AgLiCl2 (R-3m, No. 166), uniaxially strained by -2% along [0001] / DFT-r2SCAN / average volume per atom 19.1 Å^3/atom
HfSSe (P2/m, No. 10), uniaxially strained by +0.5% along [001] / PET-OMat-S+D3(BJ) (machine-learned potential) / average volume per atom 23.1 Å^3/atom